## unimolecular gas-phase decomposition of Zn(OH)2 to Zn(OH) + OH
ωB97M-V//ωB97X-D3(BJ) results
remark: not checked against measurements
bond dissociation energy at 0 K: 4.19 eV

## the gas-phase dissociation SiHBrI2 → SiHBrI + I
CCSD(T)//ωB97X-D3(BJ) results
remark: not checked against measurements
bond dissociation energy at 0 K: 2.96 eV

## the gas-phase dissociation CpH → C5H5 (SMILES [C]1=CCC=C1) + H, parent molecule: cyclopentadiene
ωB97M-V//ωB97X-D3(BJ) results
remark: not checked against measurements
bond dissociation energy at 0 K: 4.96 eV

## gas-phase dissociation Mg(OMe)2 → Mg(OMe) + OCH3
B2GP-PLYP-D3(BJ)//ωB97X-D3(BJ) results
remark: not checked against measurements
bond dissociation energy at 0 K: 4.04 eV

## gas-phase dissociation MgH(NEtMe) → Mg(NEtMe) + H
B2GP-PLYP-D3(BJ)//ωB97X-D3(BJ) results
remark: not checked against measurements
bond dissociation energy at 0 K: 2.88 eV

## the gas-phase dissociation Ag(allyl) → Ag + allyl
ωB97M-V//ωB97X-D3(BJ) results
remark: not checked against measurements
bond dissociation energy at 0 K: 1.25 eV

## gas-phase dissociation Hthd → (CH3)3CCCHC(O)C(CH3)3 + OH, parent molecule: 2,2,6,6-tetramethyl-3,5-heptanedione (enol)
ωB97M-V//ωB97X-D3(BJ) results
remark: not checked against measurements
bond dissociation energy at 0 K: 5.18 eV

## splitting of a free SiHF molecule into neutral SiH and F fragments
PBE0-D3(BJ)//ωB97X-D3(BJ) results
remark: not checked against measurements
bond dissociation energy at 0 K: 5.95 eV

## the gas-phase dissociation HfCl(NH3) → HfCl + NH3
PBE0-D3(BJ)//ωB97X-D3(BJ) results
remark: not checked against measurements
bond dissociation energy at 0 K: 1.14 eV

## splitting of a free AsO2 molecule into neutral AsO and O fragments
B2GP-PLYP-D3(BJ)//ωB97X-D3(BJ) results
remark: not checked against measurements
bond dissociation energy at 0 K: 3.57 eV

## splitting of a free MoOCl4 molecule into neutral MoOCl3 and Cl fragments
CCSD(T)//ωB97X-D3(BJ) results
remark: not checked against measurements; some of this molecule's thresholds have a large triples correction
bond dissociation energy at 0 K: 2.02 eV

## gas-phase dissociation MoCl4(OEt) → MoCl3(OEt) + Cl
PBE0-D3(BJ)//ωB97X-D3(BJ) results
remark: not checked against measurements
bond dissociation energy at 0 K: 2.40 eV